With RPBE//rev-vdW-DF2, we obtain for CH₃C(CH)NCHC surface species on a CoSi₂(111) slab with silicon termination (remark: the same calculation in rev-vdW-DF2 missed its lab check) a formation energy referenced to gas-phase CH₄, NH₃ and H₂ of 7.58 eV. With r2SCAN, we obtain for an In atom (bonded to 5 O; 3.07 Å from the defect) at interstitial H (charge -1; as a hydroxyl; nearest metals Ga at 2.3 Å, In at 2.5 Å, In at 2.8 Å, In at 3.1 Å and In at 3.4 Å) in amorphous oxide of In and Ga in the atomic ratio 1:1 (remark: such values missed their lab check, which had only other elements; a learned potential made the glass; metals trap two of the electrons, and in HSE06 such forms are almost never as stable as charge +1; includes a lasting rearrangement of the glass) a ¹¹⁵In C_Q of -325 MHz and a η_Q of 0.81. Calculations on the gas-phase reaction Ga(iBu)3 → GaH(iBu)2 + Me2C=CH2 with ωB97M-V//PBE0-D3(BJ) (remark: not checked against measurements) yield a 298 K reaction enthalpy of 98.0 kJ/mol, a reaction Gibbs free energy at 298 K and 1 bar of 40 kJ/mol, a reaction Gibbs free energy at 500 K and 1 bar of -1 kJ/mol and a reaction Gibbs free energy at 700 K and 1 bar of -43 kJ/mol. Calculations on an ordered monolayer of the thiol C4H10S (R-SH → RS* + H*, R = butyl, H* on a surface anion) on bare rutile TiO2(110) with BEEF-vdW on rev-vdW-DF2 geometries (remark: this kind of calculation missed its lab check; sensitive to the slab's thickness; at one density or more, not every molecule is bonded to the surface; at one density or more, protons moved, so the layer isn't quite the equation's product) yield a packing density with the lowest energy per molecule among 2.61, 3.49 and 5.23 of 3.49 molecules/nm². With DD-PBE0, we obtain for O interstitial in 2:1:2 (In:Ga:Zn) amorphous In-Ga-Zn oxide (site-averaged, E_F at the CBM, relative to ½O₂) (remark: a learned potential made the glass; not checked against measurements, and a related check on crystals missed) a ΔE_f (charge 0) of 0.88 eV and a ΔE_f (charge -2) of -1.29 eV. With r2SCAN, we obtain for an O atom (bonded to 4 In; 3.14 Å from the defect) at an O vacancy (charge 0; the missing O was bonded to 2 In, 1 Ga and 1 Zn; nearest metals In at 1.5 Å, In at 1.7 Å, Ga at 2.3 Å, Zn at 2.9 Å and Ga at 3.4 Å) in amorphous InGaZnO_x (In/Ga/Zn molar ratio 3/1/2) (remark: such values missed their lab check; a learned potential made the glass; includes a lasting rearrangement of the glass) a ¹⁷O quadrupolar coupling constant C_Q of 1.92 MHz and a η_Q of 0.33. With HSE06, we obtain for O-site Se in monoclinic HfO₂ (O site, CN = 3 (Hf), d_avg = 2.08 Å, M = 1 μB (q = +1), 0 μB (q = 0)) (remark: it has rearranged away from the named sites; one charge is never the lowest (negative U); the host also self-traps holes; from an extrapolated curve; such barriers missed their lab check, and real ones can be far lower) a ΔE_b for hole capture, q = 0 (classical, from potential energy curves along the configuration coordinate) of 0.36 eV. With harmonic transition-state theory on rev-vdW-DF2, we obtain for TiHNCl* dissociation into TiHCl* and N* on the N/Ti-terminated TiN(100) surface (remark: this method missed its lab check on barriers) a base-10 logarithm of the forward reaction rate constant in s⁻¹ at 200 °C of -18.6, a base-10 logarithm of the forward reaction rate constant in s⁻¹ at 300 °C of -13.1, a base-10 logarithm of the forward reaction rate constant in s⁻¹ at 400 °C of -9.2 and a log10(k_rev/s⁻¹) at 300 °C, per site at unit coverages of 11.3. With DD-PBE0 on HSE06 geometries, we obtain for Li on Zn's site next to N on O's site in InGaZnO4 (P2/m) (Ga and Zn ordered in rows, charge -1, spin 1/2, on the O site with 2 Ga and 2 Zn at a mean 2.03 Å, about Cs symmetry, nucleus: Zn with 1 N at 1.96 Å and 3 O at 1.98 to 2.05 Å, 1.96 Å from the atom with the most spin) a zinc-67 nuclear quadrupole coupling constant (NQCC) of -16.5 MHz and a Voronoi atomic spin population ρ of 0.003 electrons. Calculations on an isolated system of one neutral argon atom and one neutral rhodium atom (zero of energy at infinitely separated atoms, lowest electronic state obtained) with scalar-relativistic CCSD(T) (remark: not checked against measurements) yield an interaction energy ΔE_int at 0.7 Å of 509.0 eV, an interaction energy ΔE_int at 0.8 Å of 302.9 eV, an interaction energy ΔE_int at 0.9 Å of 181.9 eV, an interaction energy ΔE_int at 1 Å of 112.8 eV, an interaction energy ΔE_int at 1.1 Å of 72.12 eV and an interaction energy ΔE_int at 1.2 Å of 46.87 eV. Calculations on In-site Hg in bixbyite In₂O₃ (ground-state structure at each charge state q) with r2SCAN (remark: the supercell may bias an open shell's anisotropy; not checked against measurements) yield a min. slope of formation energy vs. (001) biaxial tensile strain across orientational variants of the defect, charge 0 of -61 meV/%, a biaxial strain coefficient of the defect formation energy ((001) plane, tensile positive), highest value over all orientations, charge state 0 of -38 meV/%, a lowest slope of formation energy vs. tensile strain among defect orientations, uniaxial stress along [110], charge 0 of -34 meV/% and a highest slope of formation energy vs. tensile strain among defect orientations, uniaxial stress along [110], charge 0 of 8 meV/%. With HSE06-D3(BJ)//r2SCAN+rVV10, we obtain for the reaction Mg* + 2 F* + SiCl4(g) → Mg vacancy + MgFCl(g) + SiFCl3(g) at a top Mg atom (originally bonded to 5 F) on (110)-oriented MgF₂ surface (1.58 nm² slab cell) (remark: r2SCAN+rVV10 missed its lab check on which materials etch) a net reaction energy per atom removed of 5.25 eV. With HSE06 on r2SCAN geometries, we obtain for an O atom (bonded to 2 In and 1 Ga at 1.81 to 2.14 Å) in amorphous InGaZnO_x (In/Ga/Zn molar ratio 2/2/1) (sample 8, generated by quenching, no defect introduced) (remark: such values missed their lab check; a learned potential made the glass; the sign means little, as η is near 1) a ¹⁷O quadrupolar coupling constant C_Q of 4.47 MHz. Calculations on the reaction Mo((CH3)3CN)2(HN(CH3)2)(N(CH3)2)(NH)* → Mo((CH3)3CN)2(N(CH3)2)(NH)* + HN(CH3)2* on Mo/N-terminated β-Mo2N(001) with r2SCAN+rVV10//rev-vdW-DF2 (remark: the same calculation in rev-vdW-DF2 missed its lab check) yield an activation barrier relative to the adsorbed reactant of 0.12 eV. Calculations on the surface reaction MoOF_ads → MoF_ads + O_ads on single-crystal Mo(110) with rev-vdW-DF2 yield a Mo-O bond length in the transition state (breaking bond) of 3.62 angstrom, a rigid-slab imaginary frequency at the first-order saddle point, given as a positive number of 28 cm^-1, a q_ads(TS), net Bader charge of -1.16 e and a ZPE correction to E_a,fwd of -0.01 eV. With HSE06 on r2SCAN+rVV10 geometries, we obtain for the polar o-phase of Hf₀.₅Zr₀.₅O₂ (Pca2₁) ((001) film, -1% biaxial strain, Hf₁₆Zr₁₆O₆₄ SQS cell, homogeneous polarization switching via the tetragonal phase) (remark: not checked against measurements) a barrier height for polarization switching of 61.3 meV per formula unit. Calculations on the reaction O-H* + Si2H6 → O-SiH3* + SiH4 on a-Si₂N₂O (NH₂: 1.7 nm⁻², OH: 3.4 nm⁻², NH: 3.4 nm⁻²) (1.18 nm² slab cell, gas phase at 10 Pa) with transition-state theory on optB88-vdW//r2SCAN+rVV10 (remark: r2SCAN+rVV10 missed its lab check on sticking probabilities; its edge-sharing tetrahedra may be unusually reactive; one patch of a glass that a learned potential made; the slab has a lower form; with estimated vibrations) yield a log10[k(250 °C)/s⁻¹] for the adsorbed precursor state reacting of -3.9. Calculations on a surface Y atom (bonded to 5 O and F; 1.2 Å below the surface's top heavy atom; one of 7 alike) of fluorinated bixbyite Y2O3(111), with 3.1 bridging F per nm² with r2SCAN on r2SCAN+rVV10 geometries yield an atoms-in-molecules (AIM) charge on Y in the ground state of 2.24 e, a Bader charge on core-ionised Y, counting the hole's positive charge of 2.56 e and a range of initial-state Y 3d5/2 core-level shifts among like atoms (max − min) of 0.24 eV. With r2SCAN ΔSCF on r2SCAN+rVV10 geometries, we obtain for an O atom (bonded to C, and to Rh of the surface; accepting an H bond from O) of intact adsorbed acetylacetone (enol) on bare (111)-oriented rhodium surface (areal coverage of 1.01 per square nanometer) (remark: not checked against measurements) a core-level O 1s binding-energy shift (relative to O bonded to C in gaseous Hacac, after adding the adsorbate-free surface's work function) of -1.74 eV, an initial-state part of the O 1s shift (relative to O bonded to C in gaseous Hacac, after adding the adsorbate-free surface's work function) of 1.44 eV and a final-state (screening) part of the O 1s shift (relative to O bonded to C in gaseous Hacac, after adding the adsorbate-free surface's work function) of -3.18 eV. Calculations on perovskite SrTiO3 with 1 Y for Ti and 1 interstitial H in 4 formula units (lowest arrangement found, stress-free, space group P1) with r2SCAN+rVV10 (remark: not checked against measurements) yield a fraction of O character at the top of the valence band of 0.94, a Ti contribution to the conduction band minimum of 0.93 and an O contribution to the conduction band minimum of 0.05. Calculations on one He atom on free-standing monolayer 1H-MoS2 with two neighbouring S vacancies in the upper face (at the TS for diffusion through the layer) with r2SCAN+rVV10 yield a height above the sheet's mid-plane of -0.88 Å, a distance to the centre of the defect measured parallel to the sheet of 0.64 angstrom, a He Bader charge of -0.10 e, a shortest distance between the guest He and the Mo atoms of the sheet of 1.74 angstrom, an average in-plane displacement of the opening's nearest atoms away from the guest of 0.12 angstrom and a largest shift in position of a sheet atom of 0.29 angstrom. With r2SCAN, we obtain for a Ga atom (bonded to 4 O; 3.45 Å from the defect) at interstitial H (charge -1; as H on metal; nearest metals Ga at 1.6 Å, Zn at 1.8 Å, Zn at 2.8 Å, Ga at 2.9 Å and Ga at 2.9 Å) in amorphous oxide of Ga and Zn in the atomic ratio 1:2 (remark: not checked against measurements; a learned potential made the glass; usually not the lowest form at this charge; without the cell's charged background, about 0.2 eV higher per unit of positive charge; with the core hole its sign may differ) a ΔE_B(Ga 1s, initial state) with respect to the pristine-film Ga average of -0.23 eV and a Ga 1s binding energy shift without final-state effects, relative to the same atom in the absence of the defect of -0.15 eV. Calculations on an M-phase (P21/c) Hf₀.₅Zr₀.₅O₂ (1̄01) film with 8 layers of metal ions and vacuum on both sides (1 additional O incorporated as peroxide at each surface, cell area 35 Å², Hf and Zr on alternating atomic planes) with r2SCAN+rVV10 (remark: not checked against measurements; rough) yield a singlet-to-triplet excitation energy of 3.4 eV. Calculations on gaseous TaCl3Br2⁻ (doublet, anion of: dibromotrichlorotantalum) with ωB97X-D3(BJ) yield a Hirshfeld charge q(Ta) of 0.38 e, a minimum Hirshfeld charge on a single Cl atom of -0.33 e, a most positive Hirshfeld charge on a single Cl atom of -0.22 e, a minimum Hirshfeld charge on a single Br atom of -0.35 e, a most positive Hirshfeld charge on a single Br atom of -0.26 e and a spin population (Hirshfeld) of the tantalum atom of 0.78.